FeNpB$_{4}$ (Pbam) was studied in r2SCAN (remark: the magnetic order is undecided), where its net magnetic moment equals 0.83 μB/atom.